crystal, symmetry, case, functional, remark, distance between B and its nearest Ga neighbour [Å], spring constant for stretching between boron and the closest gallium atom [eV/Å²], B-As bond length (2 nearest As atoms) [Å], longitudinal force constant ΦL(B–As) for the 2 As atoms nearest to B [eV/Å²], d(B–Ga) for the 2nd closest Ga atom [Å], B–Ga stretching force constant for the 2nd nearest Ga atom [eV/Å²]
zinc-blende GaAs, F-43m, "interstitial B, charge -1", DFT (PBEsol), "from a small supercell, whose images affect the defect strongly", 2.01, 11.0, 2.05, 8.5, 2.14, 6.2